First-principles data

Formula  Symmetry  Case  Functional  Remark  Result
Al4 Cu1 Pd1 Y2  Amm2  Ni replacing Cu (Ni_Cu), 1 in every 4 substituted  HSE06  -  density of states within about 0.4 eV of the Fermi energy 0.264 states/eV per atom
BaCaFeN2  C2/m  -  HSE06  not the ground state  largest atomic spin magnetic moment 2.543 μB
Ca2 O8 Sr1 V2  C2/m  -  HSE06  -  atomic volume 13 Å³ per atom
ordered Hg₀.₂Zn₀.₈Se₀.₂Te₀.₈  Cm  (010) surface, slab thickness = 4.3 Å  HISS  -  calculated min. direct gap 3.215 eV
Fe1 Mn1 Ni6  P4/mmm  Co replacing Ni (Co_Ni) (site 5 of 5), 8.33% Co-doped  PBEsol  -  a-axis lattice constant 3.488 Å; c 14.08 Å; mean distance between the dopant and its 12 nearest neighbours 2.467 Å; change in average atomic volume -0.143 %
Pd2 Sc2 Sn1  P4/mbm  -  PBEsol  -  formation energy from the elements -0.9 eV per atom
Nb2 Ti1  I4/mmm  Hf replacing Ti (Hf_Ti), 1 in every 9 substituted  r2SCAN+SOC  doubtful: it includes the strain energy of another functional's geometry  substitution energy 0.1 eV
ordered Hf₀.₅Ti₀.₅Se₁.₇₅Te₀.₂₅  -  neutral Se monovacancy (V_Se) (site 7 of 7) in a sheet, 36-atom host supercell  r2SCAN  -  E_vac − EF 5.1 eV
AuAg2In  I4/mmm  neutral Ag vacancy, 36-atom cell, from the pure elements  PBEsol  -  formation energy E_f 0.6 eV
Hf1 Te6 Ti1 Zr1  P3m1  -  optB86b-vdW  -  density of states within about 0.4 eV of the Fermi energy 0.410 states/eV per atom
Hf4 Nb1 S10  C2/m  -  r2SCAN+D3(BJ)-ATM  -  density of states within about 0.4 eV of the Fermi energy 0.267 states/eV per atom
Cd1 Na2 O4 Sn1  P2/m  S replacing O (S_O) (next to 1 Cd, 3 Na and 2 Sn), 1 in every 16 substituted  HSE06  -  calculated largest spacing between adjacent energy levels near the Fermi level 2.765 eV; calculated highest occupied to lowest unoccupied eigenvalue gap 2.765 eV
Au1 Cu1 Sn3  P1̄  (010) surface, slab thickness = 13.8 Å  HSEsol  doubtful: it includes the strain energy of another functional's geometry  surface formation energy 0.5 J m-2
Mg1 Pb3 S4  R3̄m  (112̄0) surface, slab thickness = 4.0 Å  HISS  -  calculated VBM–CBM gap 3.3 eV
Bi1 In1 S1  C2/m  two-dimensional (2D) nanosheet, 1 monolayer  r2SCAN+D3(BJ)  -  effective mass of electrons 0.23 mₑ
RuIrNi2Al4  R-3m  -  LDA  -  density of states within about 0.2 eV of the Fermi energy 0.528 states/eV per atom
C15 ScIr₂  -  Mg replacing Sc (Mg_Sc), 1 in every 8 substituted  PBEsol  -  density of states within about 0.4 eV of the Fermi energy 0.777 states/eV per atom
IrNi5  C2/m  -  r2SCAN  doubtful  atomic volume 11 Å³ per atom
C2 Cs1 O2  C2/m  neutral O monovacancy (V_O), 40-site supercell, all Δμ = 0 relative to the elemental phases  WC  doubtful: it includes the strain energy of another functional's geometry  formation energy E_f 4.5 eV
BaSrPtZn  R3m  (11-20) surface, 8.9 Å film  HSE06  -  E_vac − EF 2.6 eV
ordered Mg₀.₇₅Cd₀.₂₅F₂  Cmmm  neutral F monovacancy (V_F) (next to 3 Mg), 24-atom host supercell  PBEsol  -  avg. 1NN radial relaxation around the defect (+ outward, − inward) 0.264 Å; maximum change in position of a host atom 0.293 Å
Br1 Cl1 Sr1  Pm  neutral Cl monovacancy (V_Cl) (4-fold site), 24-atom host supercell  r2SCAN  -  avg. 1NN radial relaxation around the defect (+ outward, − inward) 0.045 Å; maximum change in position of a host atom 0.154 Å
YGeS  P4/nmm  -  PBEsol  without LO-TO splitting  highest phonon wavenumber at q = 0 (without LO–TO splitting) 291 1/cm
La2RhAgBi4  P-4m2  neutral La-on-Ag antisite, 32-atom cell  r2SCAN  doubtful: the cell's symmetry or starting geometry may have kept it from a lower structure  avg. 1NN radial relaxation around the defect (+ outward, − inward) 0.266 Å; maximum change in position of a host atom 0.294 Å